## BCo2ScSi [I4mm], (100) face, d_slab = 3.6 Å
DFT (PBEsol) results
N(E) within ~0.2 eV of EF: 0.588 states/eV per atom

## nickel (Ni) [Fm-3m], (111) face, d_slab = 18.0 Å
DFT (PBEsol) results
N(E) within ~0.2 eV of EF: 1.727 states/eV per atom
spin polarization near the Fermi level: -80.31 %
max. atomic spin moment ms: 0.668 Bohr magnetons

## triiron aluminide (Fe3Al) [P63/mmc], (10-10) face, d_slab = 8.8 Å
BLYP results
N(E) within ~0.2 eV of EF: 0.935 states/eV per atom
spin polarization near the Fermi level: -43.51 %
max. atomic spin moment ms: 2.447 Bohr magnetons

## Ga6Ir4Y [I-42m], (001) face, d_slab = 9.2 Å
HSE06 hybrid DFT results
N(E) within ~0.2 eV of EF: 0.411 states/eV per atom